Relaxed structures from a DFT study of atomic F adsorbed on Si-terminated IrSi(011) (axes b < a < c) precovered with 10.2 F per nm²

They can include metastable forms and reference structures, such as a clean host or a free molecule. Learned potentials proposed many of the starting structures, and made any amorphous part.

A slab (F17Ir48Si48), relaxed in rev-vdW-DF2 with the first 48 atoms held:
113
Lattice="13.176 0 0 -5.5698 11.9409 0 0 0 22.5" pbc="T T F"
Si 6.923 2.416 6
Si -0.296 2.818 6
Si 2.237 5.401 6
Si 8.194 5.803 6
Si -2.449 8.386 6
Si 3.507 8.788 6
Si 6.04 11.371 6
Si -1.179 11.774 6
Ir 0.398 0.6 6.788
Ir 4.62 2.107 6.788
Ir 8.888 3.585 6.788
Ir -0.066 5.092 6.788
Ir 4.201 6.571 6.788
Ir 8.423 8.078 6.788
Ir -0.485 9.556 6.788
Ir 3.737 11.063 6.788
Ir 6.696 0.194 7.05
Ir 10.963 1.672 7.05
Ir 2.009 3.179 7.05
Ir 6.277 4.657 7.05
Ir -2.677 6.164 7.05
Ir 1.59 7.643 7.05
Ir 5.812 9.15 7.05
Ir -3.096 10.628 7.05
Si 2.703 0.961 7.837
Si 8.66 1.364 7.837
Si 11.193 3.947 7.837
Si 3.973 4.349 7.837
Si 6.506 6.932 7.837
Si -0.713 7.334 7.837
Si 1.82 9.917 7.837
Si 7.777 10.319 7.837
Si 12.434 0.724 8.916
Si 5.215 1.126 8.916
Si 7.747 3.709 8.916
Si 0.528 4.111 8.916
Si 3.061 6.694 8.916
Si 9.018 7.096 8.916
Si -1.625 9.68 8.916
Si 4.331 10.082 8.916
Ir 10.131 0.415 9.704
Ir 1.222 1.894 9.704
Ir 5.444 3.401 9.704
Ir 9.712 4.879 9.704
Ir 0.758 6.386 9.704
Ir 5.025 7.864 9.704
Ir -3.929 9.371 9.704
Ir 0.339 10.849 9.704
Ir 7.475 1.479 9.827
Ir 2.431 8.903 9.842
Ir 7.116 5.923 9.932
Ir -1.875 7.487 9.883
Ir -2.263 11.911 9.911
Ir -1.375 2.971 9.958
Ir 2.835 4.492 10.02
Ir 6.617 10.476 9.987
Si 9.443 2.623 10.647
Si 7.301 8.29 10.621
Si 2.602 11.21 10.632
Si -1.187 5.305 10.675
Si 4.856 5.601 10.706
Si 0.178 8.594 10.711
Si -4.505 11.604 10.668
Si 3.658 2.27 10.783
Si -0.05 1.829 11.806
Si 8.483 4.979 11.916
Si 1.354 5.314 11.884
Si -3.52 8.271 11.932
Si -0.952 11.046 11.895
Si 5.113 11.117 11.917
Ir 5.273 8.661 12.158
Ir 6.694 0.21 12.401
Ir 10.761 1.606 12.382
Ir 6.174 4.464 12.436
Ir -2.57 6.09 12.424
Ir -3.268 10.511 12.447
Ir 1.95 2.957 12.519
Ir -0.667 4.001 12.54
Ir 7.677 7.133 12.491
Ir 7.351 11.593 12.534
Ir -1.129 8.751 12.589
Ir 8.273 2.723 12.661
Ir 1.401 7.554 12.688
Ir 3.057 10.175 12.698
Ir 4.075 1.236 12.759
Ir 3.753 5.99 12.776
Si 5.989 2.321 13.53
Si 10.249 3.825 13.52
Si 8.914 0.46 13.556
Si 0.755 9.925 13.55
Si 3.507 8.069 13.768
Si -0.612 6.691 13.88
Si 2.875 4.348 14.218
Si 5.633 5.706 14.279
F 0.396 0.605 14.537
Si 1.573 1.781 14.528
F -0.295 5.123 14.464
Si -4.007 9.806 14.585
F 6.604 6.986 14.663
F 7.54 9.869 14.672
F -3.72 8.255 14.922
F 2.82 0.982 15.145
F 6.247 2.267 15.118
F 10.241 3.905 15.12
F 0.597 10.171 15.124
F 9.034 0.467 15.153
F 3.791 3.429 15.165
F 2.072 5.186 15.315
F -0.835 7.339 15.331
F 3.723 8.202 15.35
F 1.003 2.673 15.72
F 5.369 5.249 15.778
F -3.496 10.555 15.888

A slab (F17Ir48Si48), relaxed in rev-vdW-DF2 with the first 48 atoms held:
113
Lattice="13.176 0 0 -5.5698 11.9409 0 0 0 22.5" pbc="T T F"
Si 6.923 2.416 6
Si -0.296 2.818 6
Si 2.237 5.401 6
Si 8.194 5.803 6
Si -2.449 8.386 6
Si 3.507 8.788 6
Si 6.04 11.371 6
Si -1.179 11.774 6
Ir 0.398 0.6 6.788
Ir 4.62 2.107 6.788
Ir 8.888 3.585 6.788
Ir -0.066 5.092 6.788
Ir 4.201 6.571 6.788
Ir 8.423 8.078 6.788
Ir -0.485 9.556 6.788
Ir 3.737 11.063 6.788
Ir 6.696 0.194 7.05
Ir 10.963 1.672 7.05
Ir 2.009 3.179 7.05
Ir 6.277 4.657 7.05
Ir -2.677 6.164 7.05
Ir 1.59 7.643 7.05
Ir 5.812 9.15 7.05
Ir -3.096 10.628 7.05
Si 2.703 0.961 7.837
Si 8.66 1.364 7.837
Si 11.193 3.947 7.837
Si 3.973 4.349 7.837
Si 6.506 6.932 7.837
Si -0.713 7.334 7.837
Si 1.82 9.917 7.837
Si 7.777 10.319 7.837
Si 12.434 0.724 8.916
Si 5.215 1.126 8.916
Si 7.747 3.709 8.916
Si 0.528 4.111 8.916
Si 3.061 6.694 8.916
Si 9.018 7.096 8.916
Si -1.625 9.68 8.916
Si 4.331 10.082 8.916
Ir 10.131 0.415 9.704
Ir 1.222 1.894 9.704
Ir 5.444 3.401 9.704
Ir 9.712 4.879 9.704
Ir 0.758 6.386 9.704
Ir 5.025 7.864 9.704
Ir -3.929 9.371 9.704
Ir 0.339 10.849 9.704
Ir 7.138 5.888 9.841
Ir 2.431 8.913 9.847
Ir 7.488 1.496 9.867
Ir 11.78 2.939 9.887
Ir -1.894 7.443 9.919
Ir -2.254 11.924 9.896
Ir 2.828 4.483 9.99
Ir 6.63 10.484 10.026
Si 4.894 5.593 10.599
Si 7.265 8.285 10.629
Si -4.495 11.626 10.639
Si 9.448 2.683 10.66
Si -1.237 5.235 10.711
Si 0.131 8.626 10.662
Si 2.596 11.216 10.656
Si 3.658 2.267 10.787
Si 0.046 1.961 11.809
Si 1.374 5.375 11.866
Si -3.477 8.225 11.922
Si -0.94 11.048 11.9
Si 5.207 11.153 11.913
Ir 10.914 1.667 12.306
Ir 6.207 4.423 12.343
Ir 7.804 6.852 12.349
Ir 5.409 8.614 12.306
Ir 6.673 0.164 12.446
Ir -3.216 10.49 12.365
Ir 2.025 3.07 12.545
Ir 10.381 5.929 12.516
Ir 3.674 6.12 12.536
Ir 1.458 7.694 12.517
Ir 7.44 11.682 12.538
Ir -1.123 8.694 12.599
Ir 8.33 2.625 12.712
Ir -0.583 4.229 12.679
Ir 3.184 10.309 12.74
Ir 4.035 1.235 12.78
Si 5.962 2.29 13.527
Si 8.282 4.857 13.53
Si -0.523 6.509 13.535
Si 0.775 9.889 13.54
Si 10.427 3.64 13.606
Si 5.806 6.522 13.572
Si 3.476 8.158 13.722
Si 8.766 0.458 13.951
Si 3.055 4.542 14.142
F 0.608 0.636 14.516
F 10.353 0.676 14.466
Si 1.353 2.127 14.585
Si -3.431 10.035 14.658
F 6.159 2.312 15.117
F 4.201 4.027 15.122
F 8.184 4.997 15.127
F -0.46 6.548 15.13
F -2.755 8.633 15.087
F 8.219 9.882 15.132
F 0.649 10.029 15.127
F 10.562 3.523 15.195
F 2.001 5.169 15.175
F 5.858 6.602 15.163
F 0.16 2.963 15.256
F 3.488 8.182 15.319
F 8.112 0.395 15.407
F -2.738 11.108 15.613
F 2.427 1.917 15.734

A slab (F17Ir48Si48), relaxed in rev-vdW-DF2 with the first 48 atoms held:
113
Lattice="13.176 0 0 -5.5698 11.9409 0 0 0 22.5" pbc="T T F"
Si 6.923 2.416 6
Si -0.296 2.818 6
Si 2.237 5.401 6
Si 8.194 5.803 6
Si -2.449 8.386 6
Si 3.507 8.788 6
Si 6.04 11.371 6
Si -1.179 11.774 6
Ir 0.398 0.6 6.788
Ir 4.62 2.107 6.788
Ir 8.888 3.585 6.788
Ir -0.066 5.092 6.788
Ir 4.201 6.571 6.788
Ir 8.423 8.078 6.788
Ir -0.485 9.556 6.788
Ir 3.737 11.063 6.788
Ir 6.696 0.194 7.05
Ir 10.963 1.672 7.05
Ir 2.009 3.179 7.05
Ir 6.277 4.657 7.05
Ir -2.677 6.164 7.05
Ir 1.59 7.643 7.05
Ir 5.812 9.15 7.05
Ir -3.096 10.628 7.05
Si 2.703 0.961 7.837
Si 8.66 1.364 7.837
Si 11.193 3.947 7.837
Si 3.973 4.349 7.837
Si 6.506 6.932 7.837
Si -0.713 7.334 7.837
Si 1.82 9.917 7.837
Si 7.777 10.319 7.837
Si 12.434 0.724 8.916
Si 5.215 1.126 8.916
Si 7.747 3.709 8.916
Si 0.528 4.111 8.916
Si 3.061 6.694 8.916
Si 9.018 7.096 8.916
Si -1.625 9.68 8.916
Si 4.331 10.082 8.916
Ir 10.131 0.415 9.704
Ir 1.222 1.894 9.704
Ir 5.444 3.401 9.704
Ir 9.712 4.879 9.704
Ir 0.758 6.386 9.704
Ir 5.025 7.864 9.704
Ir -3.929 9.371 9.704
Ir 0.339 10.849 9.704
Ir 7.482 1.478 9.833
Ir 11.775 2.95 9.902
Ir 7.115 5.917 9.927
Ir -1.875 7.467 9.893
Ir 2.441 8.924 9.858
Ir -2.261 11.909 9.903
Ir 2.844 4.504 10.023
Ir 6.629 10.496 9.997
Si 7.297 8.296 10.608
Si 9.443 2.626 10.666
Si -1.191 5.249 10.705
Si 4.857 5.609 10.713
Si 0.158 8.612 10.689
Si 2.596 11.216 10.671
Si -4.495 11.622 10.668
Si 3.651 2.274 10.772
Si -0.006 1.987 11.818
Si 8.454 4.941 11.922
Si 1.415 5.416 11.885
Si -3.524 8.287 11.928
Si -0.956 11.05 11.893
Si 5.151 11.199 11.885
Ir 5.307 8.747 12.149
Ir 6.646 0.215 12.412
Ir 10.883 1.732 12.368
Ir 6.168 4.452 12.43
Ir -2.657 6.096 12.426
Ir -3.245 10.518 12.443
Ir 1.972 3.05 12.534
Ir 7.674 7.132 12.469
Ir 7.382 11.695 12.521
Ir 1.538 7.705 12.6
Ir -1.109 8.712 12.605
Ir 8.273 2.657 12.689
Ir -0.586 4.283 12.719
Ir 4.015 1.243 12.756
Ir 3.797 6.071 12.809
Ir 3.127 10.35 12.788
Si 5.931 2.332 13.526
Si 10.246 3.859 13.524
Si 0.758 9.93 13.55
Si -0.446 6.561 13.578
Si 3.614 8.184 13.769
Si 8.752 0.508 13.947
Si 2.771 4.502 14.239
Si 5.681 5.696 14.292
F 0.449 0.634 14.496
F 10.338 0.772 14.476
Si 1.578 1.866 14.533
Si -3.878 9.831 14.617
F 6.675 6.966 14.658
F 7.685 9.82 14.782
F -3.47 8.306 14.952
F 6.048 2.343 15.128
F 10.209 3.903 15.127
F 0.589 10.117 15.13
F 2.823 1.127 15.217
F 1.756 5.306 15.181
F -0.528 6.675 15.17
F 3.602 3.659 15.315
F 8.096 0.457 15.405
F 3.76 8.293 15.362
F 0.891 2.731 15.684
F 5.465 5.225 15.792
F -3.327 10.633 15.872

A slab (F16Ir48Si48), relaxed in rev-vdW-DF2 with the first 48 atoms held:
112
Lattice="13.176 0 0 -5.5698 11.9409 0 0 0 22.5" pbc="T T F"
Si 6.923 2.416 6
Si -0.296 2.818 6
Si 2.237 5.401 6
Si 8.194 5.803 6
Si -2.449 8.386 6
Si 3.507 8.788 6
Si 6.04 11.371 6
Si -1.179 11.774 6
Ir 0.398 0.6 6.788
Ir 4.62 2.107 6.788
Ir 8.888 3.585 6.788
Ir -0.066 5.092 6.788
Ir 4.201 6.571 6.788
Ir 8.423 8.078 6.788
Ir -0.485 9.556 6.788
Ir 3.737 11.063 6.788
Ir 6.696 0.194 7.05
Ir 10.963 1.672 7.05
Ir 2.009 3.179 7.05
Ir 6.277 4.657 7.05
Ir -2.677 6.164 7.05
Ir 1.59 7.643 7.05
Ir 5.812 9.15 7.05
Ir -3.096 10.628 7.05
Si 2.703 0.961 7.837
Si 8.66 1.364 7.837
Si 11.193 3.947 7.837
Si 3.973 4.349 7.837
Si 6.506 6.932 7.837
Si -0.713 7.334 7.837
Si 1.82 9.917 7.837
Si 7.777 10.319 7.837
Si 12.434 0.724 8.916
Si 5.215 1.126 8.916
Si 7.747 3.709 8.916
Si 0.528 4.111 8.916
Si 3.061 6.694 8.916
Si 9.018 7.096 8.916
Si -1.625 9.68 8.916
Si 4.331 10.082 8.916
Ir 10.131 0.415 9.704
Ir 1.222 1.894 9.704
Ir 5.444 3.401 9.704
Ir 9.712 4.879 9.704
Ir 0.758 6.386 9.704
Ir 5.025 7.864 9.704
Ir -3.929 9.371 9.704
Ir 0.339 10.849 9.704
Ir 7.48 1.477 9.83
Ir 11.78 2.951 9.915
Ir 7.112 5.915 9.929
Ir -1.87 7.474 9.893
Ir 2.435 8.923 9.864
Ir -2.26 11.91 9.907
Ir 2.846 4.497 10.019
Ir 6.628 10.492 9.994
Si 7.299 8.293 10.611
Si 9.443 2.624 10.661
Si -1.196 5.257 10.679
Si 4.851 5.615 10.719
Si 0.149 8.62 10.705
Si 2.598 11.215 10.67
Si -4.496 11.62 10.662
Si 3.646 2.277 10.773
Si 0.011 1.974 11.823
Si 8.439 4.931 11.923
Si 1.442 5.405 11.852
Si -3.532 8.283 11.934
Si -0.957 11.034 11.887
Si 5.152 11.189 11.885
Ir 5.311 8.735 12.151
Ir 6.64 0.209 12.409
Ir 10.885 1.716 12.362
Ir 6.156 4.437 12.424
Ir -2.672 6.088 12.425
Ir -3.247 10.51 12.445
Ir 7.666 7.127 12.475
Ir 7.388 11.685 12.521
Ir 1.976 3.062 12.561
Ir 1.534 7.701 12.62
Ir 3.998 1.23 12.748
Ir 8.265 2.639 12.678
Ir -0.605 4.249 12.691
Ir -1.102 8.725 12.656
Ir 3.796 6.052 12.839
Ir 3.128 10.331 12.784
Si -0.416 6.516 13.342
Si 5.914 2.319 13.516
Si 10.232 3.84 13.508
Si 0.77 9.962 13.559
Si 3.632 8.172 13.775
Si 8.751 0.494 13.937
Si 2.679 4.555 14.28
Si 5.682 5.653 14.304
F 0.49 0.609 14.498
F 10.337 0.763 14.471
Si 1.59 1.869 14.552
Si -3.835 9.832 14.629
F 6.665 6.934 14.668
F 7.734 9.795 14.819
F -3.394 8.316 14.979
F 6 2.335 15.12
F 10.203 3.902 15.112
F 0.615 10.12 15.146
F 1.592 5.362 15.156
F 2.839 1.175 15.27
F 8.093 0.454 15.397
F 3.472 3.769 15.424
F 3.772 8.289 15.369
F 0.849 2.721 15.682
F 5.514 5.143 15.797
F -3.279 10.652 15.873
